When the (100) facet of HgZn2Te3 (I-4m2, #119) (6.6 Å slab) is calculated with HSE06, the average nearest-neighbour interatomic distance is 2.659 Å, the slab thickness between the outermost nuclei is 4.947 Å and the minimum nearest-neighbour distance is 2.615 Å.